Computed values

oxygen atom at a regular site near the amorphous SiO2/amorphous InGaZnO4 interface, 3.1 Å into the amorphous InGaZnO4 from interface 2, total charge +1, reaction: O-H → H on another O, sought towards the channel's middle | DFT-r2SCAN (remark: one path at one site in one model; the reactants have a lower arrangement; not checked against measurements) | ΔE‡ (forward): 0.09 eV | energy change of the reaction (products minus reactants): 0.01 eV
a regular O atom near the interface of amorphous HfO2 on amorphous In2O3, 0.0 Å into the amorphous HfO2 from interface 1, total charge +1, reaction: O-H → H on another O, sought towards the channel's middle | HISS (remark: one path at one site in one model; not checked against measurements) | ΔE‡ (forward): 0.13 eV | energy of the transition state relative to the final state: 0.88 eV | energy change of the reaction (products minus reactants): -0.75 eV
Si dangling bond back-bonded to two Si and one O near the interface of the HfO2/SiO2/Si(001) stack, 0.6 Å into the Si from interface 1, the upper (001) face of Si against SiO2, total charge 0, reaction: Si• + H2S → Si-SH + H | LC-ωPBE (remark: one path at one site in one model; the released atom ends up bonded, not free; more than one step, with one saddle converged; not checked against measurements) | ΔE‡ (forward): 0.37 eV | energy of the transition state relative to the final state: 1.48 eV
trivalent carbon defect bonded to three silicon atoms near the interface of SiO2 on the polar faces of 4H-SiC, 0.8 Å into the 4H-SiC from interface 2, the C face, (000-1), of 4H-SiC against SiO2, total charge 0, reaction: C• + HF → C-F + H | RPBE (remark: one path at one site in one model; not checked against measurements) | ΔE‡ (forward): 2.56 eV | energy of the transition state relative to the final state: 0.75 eV | energy change of the reaction (products minus reactants): 1.81 eV